First-principles data

FeN2 [Pnnm] was studied in r²SCAN, where its noncollinear stabilization energy relative to the most stable collinear configuration equals 0.0 meV per magnetic atom, its non-collinear energy gain ΔE at fixed cell and atomic positions equals 0.0 meV per magnetic atom, its stabilisation energy of non-coplanar magnetic order with respect to the lowest-energy planar or collinear order equals 0.0 meV per magnetic atom, its stabilisation energy of the lowest-energy order found (collinear or non-collinear) with respect to the candidate's own magnetic order equals 0.0 meV per magnetic atom, its m_net per magnetic atom (spins free to rotate) equals 1.88 μ_B and its magnetisation μ₀M with spins free to rotate equals 0.91 T. Ca2Mn3O8 [C2/m] was studied in r²SCAN, where its noncollinear stabilization energy relative to the most stable collinear configuration equals 0.0 meV per magnetic atom, its non-collinear energy gain ΔE at fixed cell and atomic positions equals 0.0 meV per magnetic atom, its stabilisation energy of non-coplanar magnetic order with respect to the lowest-energy planar or collinear order equals 0.0 meV per magnetic atom, its stabilisation energy of the lowest-energy order found (collinear or non-collinear) with respect to the candidate's own magnetic order equals 0.0 meV per magnetic atom, its m_net per magnetic atom (spins free to rotate) equals 0.00 μ_B and its magnetisation μ₀M with spins free to rotate equals 0.00 T. Within r²SCAN, NbMnSi [P-62m] is found to have a noncollinear stabilization energy relative to the most stable collinear configuration of 2.3 meV per magnetic atom, a non-collinear energy gain ΔE at fixed cell and atomic positions of 3.5 meV per magnetic atom, a stabilisation energy of non-coplanar magnetic order with respect to the lowest-energy planar or collinear order of 0.0 meV per magnetic atom, a stabilisation energy of the lowest-energy order found (collinear or non-collinear) with respect to the candidate's own magnetic order of 2.3 meV per magnetic atom, a ∠(Si, Sj) for the closest spins that are neither parallel nor antiparallel of 120 ° and a m_net per magnetic atom (spins free to rotate) of 0.00 μ_B.